Computed values

When YLuZn₂P₂O₂ (space group P2/m) is calculated with r2SCAN meta-GGA, the mean distance from Lu to its 4 nearest neighbours is 2.257 Å and the mean distance from Y to its 4 nearest neighbours is 2.295 Å.

When MgIrZn₂ (space group Fmmm) is calculated with r2SCAN meta-GGA, the lattice constant a is 5.371 Å, the lattice constant b is 5.374 Å, the lattice constant c is 7.936 Å, the density is 10.07 g/cm³, the mean distance to the nearest neighbour is 2.686 Å and the mean distance from Zn to its 12 nearest neighbours is 2.727 Å.